DFT results

## Ag3Sn [P63/mmc], (0001) surface, 4.7 Å film
DFT-LDA results
remark: doubtful: the k-mesh, or the interpolation on it, may be too coarse
N(E) within ~0.2 eV of EF: 0.472 states/eV per atom

## Ru3Rh [P-6m2, #187], Co_Rh center (site 2 of 2), doped with 16.7% cobalt
HSE06 hybrid DFT results
remark: doubtful
total magnetization of the cell: 1.841 μB

## MgRuCoSi [F-43m, #216], (110) face, film 6.2 angstroms in thickness
r2SCAN+rVV10 results
work function Φ: 4.3 eV

## L12 TiPd3 [Pm-3m], (311) surface, 5.8 Å film
GGA-PBEsol results
specific surface energy: 2.2 J/m²

## IrCuO4 [I4_1md, #109], (110) face, film 4.4 angstroms in thickness
HSE06 hybrid DFT results
work function Φ: 7.6 eV

## Li4RuH6 [R-3c, #167], O_i^{0} center, 44-atom supercell, elemental reference states
r2SCAN meta-GGA results
E_f: -2.5 eV

## VCu2 [P6/mmm], (10-10) surface, 17.9 Å film
rev-vdW-DF2 results
N(E) within ~0.2 eV of EF: 0.740 states/eV per atom

## Sc4Cu5Ag [Amm2, #38]
MACE-MPA-0 (machine-learned potential) results
polycrystalline transverse sound velocity: 2.613 km s⁻¹
θD from the mean sound velocity: 339.9 K

## Sn2SeS [Pm, #6]
r2SCAN+rVV10 results
median ħω of optical transitions: 2.708 eV
formation energy referenced to the Cmcm phases of SnSe and SnS: 4.235 meV/atom

## Ba3SrTa4Ir4 [I4mm, #107]
GGA-PBEsol results
heat of formation: -0.3 eV atom⁻¹

## In3GaSe2S2 [Pm, #6], Br_Se center (next to 3 In), doped with 25% bromine
r2SCAN+rVV10 results
computed largest energy gap near the Fermi level: 0.894 eV
computed E_gap (HOMO-LUMO): 0.000 eV

## Be3ZnTeS3 [R3m, #160]
GGA-PBEsol results
conduction-band effective mass: 0.35 m₀

## SrNi4P2 [P4_2/mnm, #136], (001) face, film 5.2 angstroms in thickness
r2SCAN+rVV10 results
work function Φ: 3.4 eV

## Co2B [I4/mcm, #140], Zn_Co center, site fraction 1/16
GGA-PBEsol results
a: 4.936 Å
cell length c: 4.174 Å
average of the 15 shortest interatomic distances from the doping site: 2.471 Å
relative change in volume per atom: 1.085 %

## MoSTe [P-6m2, #187]
r2SCAN+D3(BJ) results
a: 3.338 Å
cell length c: 13.24 Å

## CaMnF6 [Fm-3m, #225], (001) face, film 4.0 angstroms in thickness
HSE06 hybrid DFT results
computed bandgap: 4.4 eV